Simulation summary

Calculations on a surface Ru atom (bonded to 6 Al and 4 Ru, and to Ru of the adsorbate; level with the adsorbate-free surface's top heavy atom) beside intact adsorbed RuCp2 on bare RuAl (110) substrate (adsorption density 1.00 nm⁻²) with RPBE ΔSCF on r2SCAN+rVV10 geometries (remark: its lab check passed, but had no case like this; partly dissociated, with a bond stretched by over 18%; at best metastable, as a reacted form is lower) yield a core-level Ru 3d5/2 binding-energy shift (relative to the substrate's own line) of 0.16 eV.

With r2SCAN ΔSCF on r2SCAN+rVV10 geometries, we obtain for a Ru atom (in C5H5Ru; bonded to 5 C, and to 3 Rh of the surface) of reacted RuCp2 (split into C5H5Ru (on Rh) and C5H5 (on Rh)) on bare Rh(111) (coverage 1.01 per nm²) (remark: not checked against measurements; other products may be lower; less sure for a transition metal in a compound) a core-level Ru 3d5/2 binding-energy shift (relative to Ru bonded to 10 C in gaseous RuCp2, after adding the adsorbate-free surface's work function) of -0.94 eV, an initial-state part of the Ru 3d5/2 shift (relative to Ru bonded to 10 C in gaseous RuCp2, after adding the adsorbate-free surface's work function) of 2.30 eV and a final-state (screening) part of the Ru 3d5/2 shift (relative to Ru bonded to 10 C in gaseous RuCp2, after adding the adsorbate-free surface's work function) of -3.24 eV.